DFT results

Compound  Symmetry  Case  Method  Distance between the Cd-Te neighbours that the load stretches most (at 15% tensile strain) [Å]
CdTe  F-43m  in uniaxial strain normal to (110), lateral lattice held  DFT (r2SCAN)  3.084